{"compound": "gaseous Se(iPr)Cl", "system": "name: chloro(isopropyl)selenium", "method": "B2GP-PLYP-D3(BJ)//ωB97X-D3(BJ)", "remark": "not checked against measurements; spin-contaminated", "anion vertical detachment energy [eV]": 2.91}
{"compound": "gaseous W(C6H6)(CO)2", "system": "name: (benzene)dicarbonyltungsten", "method": "ωB97M-V without VV10//ωB97X-D3(BJ)", "remark": "not checked against measurements", "mean static electronic polarizability [Å³]": 21.1}
{"compound": "Mo substituting for Si at the coincidence interface of tetragonal MoSi2(110) with TiN(001)", "system": "one antisite atom per 1.06 nm², matched at 6:12 surface cells, rotated by 1.7°, TiN strained by 2.7% and -3.8%", "method": "DFT-PBEsol", "remark": "not checked against measurements; an idealized interface, with no sites tried inside the TiN", "segregation energy from a substitutional site in bulk MoSi2 (negative if bound) (most stable site) [eV]": -4.15}
{"compound": "amorphous InGaZnO_x (In/Ga/Zn molar ratio 2/2/1)", "system": "Zn atom (bonded to 4 O; 2.47 Å from the defect) at interstitial H (charge -1; as a hydroxyl; nearest metals Zn at 2.5 Å, In at 2.7 Å, In at 2.8 Å, Ga at 2.9 Å and Zn at 2.9 Å)", "method": "LAK on r2SCAN geometries", "remark": "such values missed their lab check; a learned potential made the glass; it may ionize in a larger cell; metals trap two of the electrons, and in HSE06 such forms are almost never as stable as charge +1; includes a lasting rearrangement of the glass", "quadrupole coupling C_Q of ⁶⁷Zn [MHz]": -20.4}
{"compound": "gas-phase Cl-loss channel [HfCl3(OH)]⁺ → [HfCl2(OH)]⁺ + Cl", "method": "ωB97M-V//ωB97X-D3(BJ)", "remark": "not checked against measurements", "dissociation energy at 0 K [eV]": 1.56}
{"compound": "gas-phase reaction Ni(hfac)2 + H2O → Ni(OH)(hfac) + Hhfac", "system": "hfac: hexafluoroacetylacetonato", "method": "ωB97M(2)//PBE0-D3(BJ)", "remark": "not checked against measurements; a ground state's spin is unsure", "reaction enthalpy at 298 K [kJ/mol]": 118.6}
{"compound": "titanium-doped ZrO2 in the polar Pca2_1 phase, Ti on 12.5% of cation sites", "system": "mechanically free, single Zr28Ti4O64 SQS, monodomain, long axis as 1, polarization as 3, sign of P taken from the fluorite reference", "method": "DFT-PBEsol", "remark": "not checked against measurements", "piezoelectric constant d33,f of a clamped film (along c) [pm/V]": -7.77}
{"compound": "tetragonal (P42/nmc) HfO2 with Y on 6.25% of the cation sites, compensating vacancies on 1.56% of the O sites and uncompensated vacancies on 3.12% of the O sites", "system": "stress-free, one quasi-random Hf30Y2O61 cell", "method": "DFT-PBEsol", "remark": "the same calculation in r2SCAN+rVV10 missed its lab check; an electronic state is unsure", "energy relative to the polar Pca21 phase [meV per formula unit]": 21.6}